Computed values

| Formula | Case | Functional | Lattice strain perpendicular to the (0001) planes [%] |
|---|---|---|---|
| wurtzite ZnO | biaxially strained by +2.4% in the (0001) plane | PBEsol | -2.514 |